First-principles data

| crystal | theory | remark | result |
|---|---|---|---|
| gaseous RhH2Cl(CO) | ωB97X-D3(BJ) | - | dipole moment μ 3.48 D |
| bond scission of adsorbed CH3CN that gives CH3C* and N* on iridium (111) | harmonic transition-state theory on rev-vdW-DF2 | this method missed its lab check on barriers | log10 kf(200 °C) in s⁻¹ 4.3; log10 kf(300 °C) in s⁻¹ 5.9; log10 kf(400 °C) in s⁻¹ 7.1; base-10 logarithm of the per-site reverse rate constant in s⁻¹ at 300 °C and unit coverages -2.1; reactive sticking coefficient at 300 °C (log10) -0.2 |